With rev-vdW-DF2, we obtain for bond cleavage in SiCl3N(CH3)2* yielding N(CH3)2* and SiCl3* on a hexagonal MoSi2(10-11) surface terminated by Si atoms a dTS(N-Si), breaking bond of 1.96 Å, an imaginary frequency of the transition state (magnitude, rigid slab) of 52 cm-1, a net adsorbate charge at the transition state from Bader analysis of -0.48 e and a ZPE(TS) − ZPE(reactant state) of 0.00 eV.